a free-standing (101) film of 6 cation layers cut from tetragonal (P42/nmc) Hf0.5Zr0.5O2, indexed on a 3.6 × 3.6 × 5.2 Å cell, Hf and Zr in alternate planes, with 2 H2O taken up on each face, doped with 1 Sr for Hf and 1 O vacancy per 45 Å² cell, dopants in the middle layers | PBEsol on r2SCAN+rVV10 geometries (remark: not checked against measurements) | energy of solution of rock-salt SrO with formation of monoclinic HfO$_2$ -0.102 eV per Sr
free-standing (111) slab of monoclinic (P21/c) ZrO$_2$ with 6 cation layers, clean surfaces, 1 Sr substituting for Zr and 1 O vacancy per 49 Å² cell, dopants in the surface cation layer | PBEsol on r2SCAN+rVV10 geometries (remark: not checked against measurements) | energy of solution of rock-salt SrO with formation of monoclinic ZrO$_2$ -0.584 eV per Sr | change in the vacuum level difference across the slab relative to the undoped slab (surface closer to the dopants minus surface farther away) -0.35 eV